First-principles data

CCSD(T)//ωB97X-D3(BJ) gives gaseous InH2(iPr) (name: dihydrido(isopropyl)indium) (remark: not checked against measurements) a vertical IE of 8.91 eV, an adiabatic IP of 7.89 eV, a VEA of 0.23 eV, an adiabatic electron affinity (EA_a) of 0.55 eV and a vertical detachment energy of the anion of 1.16 eV.

B2GP-PLYP-D3(BJ)//ωB97X-D3(BJ) gives gaseous ZrCpF (name: (cyclopentadienyl)fluorozirconium) (remark: not checked against measurements) a vertical IE of 6.14 eV, an adiabatic IP of 6.09 eV and a VEA of 0.45 eV.

PBE0-D3(BJ)//ωB97X-D3(BJ) predicts that gaseous SeO2 (name: selenium dioxide) has a vertical IE of 11.76 eV.

ωB97M-V//ωB97X-D3(BJ) gives gaseous GaOBr (name: bromooxogallium) (remark: not checked against measurements) a vertical IE of 10.05 eV, an adiabatic IP of 9.80 eV, a VEA of 0.83 eV, an adiabatic electron affinity (EA_a) of 1.88 eV and a vertical detachment energy of the anion of 3.04 eV.

r²SCAN-D4//ωB97X-D3(BJ) predicts that gaseous Zr(NMe2)3 (name: tris(dimethylamido)zirconium) (remark: not checked against measurements) has a vertical IE of 5.24 eV and an adiabatic IP of 5.15 eV.

B2GP-PLYP-D3(BJ)//ωB97X-D3(BJ) gives gaseous SnMe3(GeH3) (name: (germyl)trimethyltin) (remark: not checked against measurements) a vertical IE of 9.09 eV and an adiabatic IP of 8.22 eV.

r²SCAN-D4//ωB97X-D3(BJ) predicts that gaseous GeCl3(OSiMe3) (name: trichloro(trimethylsiloxy)germane) (remark: not checked against measurements) has a vertical IE of 9.83 eV, an adiabatic IP of 9.19 eV, a VEA of 0.32 eV, an adiabatic electron affinity (EA_a) of 1.80 eV and a vertical detachment energy of the anion of 3.43 eV.

CCSD(T)//ωB97X-D3(BJ) predicts that gaseous PtO (name: platinum monoxide) (remark: not checked against measurements) has a vertical IE of 9.93 eV.

CCSD(T)//ωB97X-D3(BJ) predicts that gaseous GaH3(NMe3) (name: trihydrido(trimethylamine)gallium) (remark: not checked against measurements) has a vertical IE of 9.83 eV and an adiabatic IP of 8.75 eV.

B2GP-PLYP-D3(BJ)//ωB97X-D3(BJ) gives gaseous Y(NH2) (name: amidoyttrium) (remark: not checked against measurements) a vertical IE of 6.03 eV and an adiabatic IP of 6.01 eV.

r²SCAN-D4//ωB97X-D3(BJ) gives gaseous SiF2(OiPr) (name: difluoro(isopropoxo)silicon) (remark: not checked against measurements) a vertical IE of 9.14 eV, an adiabatic IP of 7.66 eV, a VEA of 0.96 eV, an adiabatic electron affinity (EA_a) of 1.82 eV and a vertical detachment energy of the anion of 2.71 eV.

r²SCAN-D4//ωB97X-D3(BJ) gives gaseous BeBr (name: beryllium monobromide) (remark: not checked against measurements) a vertical IE of 8.71 eV, an adiabatic IP of 8.62 eV, a VEA of 0.91 eV, an adiabatic electron affinity (EA_a) of 1.04 eV and a vertical detachment energy of the anion of 1.23 eV.